Simulation summary

Si adatom on the Pd-terminated Pd2Si(11-20) surface (Fe2P structure), unreconstructed surface, lowest-energy termination / PBEsol + transition-state theory with r²SCAN vibrations (remark: the same calculation in r2SCAN missed its lab check on pure metals' adatoms; the vibrations may not be converged with the k-points; a lower path may exist; no saddle was resolved above the path's highest minimum; the saddle point is unconfirmed; this ideal face wouldn't be stable in equilibrium; the crystal distorts easily, so it may depend on the cell; may be far off, as the crystal is nearly unstable) / log10 of the defect's own diffusion coefficient in cm²/s at 300 °C (across [001]) -12.3 / log10 of the surface mass-transport diffusivity δD in cm³/s at 100 °C (across [001], stoichiometric crystal) -38.9 / log10 of the surface mass-transport diffusivity δD in cm³/s at 300 °C (across [001], stoichiometric crystal) -30.6 / log10 of the surface mass-transport diffusivity δD in cm³/s at 400 °C (across [001], stoichiometric crystal) -28.4
the Pd adatom on Si-terminated MnP-type PdSi(001), ideal cut, lowest-energy termination / RPBE + transition-state theory with r²SCAN vibrations (remark: the same calculation in r2SCAN missed its lab check on pure metals' adatoms; its lowest form is 2 × Si vacancy plus 2 × Si adatom plus Pd adatom; a lower path may exist; a lower form of the defect may exist; may depend on the cell's size; this ideal face wouldn't be stable in equilibrium) / log10 of the defect's own diffusion coefficient in cm²/s at 300 °C (along [010]) -12.5
missing niobium atom on the C40 NbSi2(11-20) surface terminated by both niobium and silicon, unreconstructed surface, lowest-energy termination / RPBE + transition-state theory with r²SCAN vibrations (remark: the same calculation in r2SCAN missed its lab check on pure metals' adatoms; a lower path may exist; may not be converged with the cell's size; this ideal face wouldn't be stable in equilibrium) / log10 of the defect's own diffusion coefficient in cm²/s at 300 °C (across [001]) -18.3 / log10 of the surface mass-transport diffusivity δD in cm³/s at 100 °C (across [001], stoichiometric crystal) -39.4 / log10 of the surface mass-transport diffusivity δD in cm³/s at 300 °C (across [001], stoichiometric crystal) -28.1 / log10 of the surface mass-transport diffusivity δD in cm³/s at 400 °C (across [001], stoichiometric crystal) -25.0
MoSi2 in I4/mmm, Mo vacancy / PBEsol + transition-state theory with r²SCAN vibrations (remark: the same calculation in r2SCAN missed its lab check on diffusion in compounds; a lower path may exist; uses lower magnetic states in which it wasn't relaxed; an unusually large prefactor, for which the harmonic approximation is untested) / log10 of the defect's own diffusion coefficient in cm²/s at 300 °C (along c) -61.1